formula; case; functional; shortest interfacial O-Cu bond, adsorbate O to substrate Cu [Å]
OH adsorbed on Cu(100) with 0.5 ML Cl in fourfold hollow sites, c(2×2); intact molecule, surface coverage 0.99 nm^-2; rev-vdW-DF2; 2.07